DFT results

Calculations on BiCuSn in R-3m (at p = 3 GPa) with r2SCAN yield a calculated E_gap of 0.0 eV.